{"compound": "Na2CdPb", "space_group": "F-43m", "system": "(110) surface, 5.3 Å film", "method": "GGA-PBE", "remark": "doubtful", "average DOS within approximately ±0.2 eV of the Fermi level [states/eV per atom]": 0.174}
{"compound": "(1 1 0)-oriented Co2 Fe5 surface", "space_group": "C2/m, monoclinic", "system": "11.5 Å thick film", "method": "GGA-PBEsol", "remark": "doubtful", "average DOS within approximately ±0.2 eV of the Fermi level [states/eV per atom]": 0.843, "spin polarization near the Fermi level [%]": -48.16}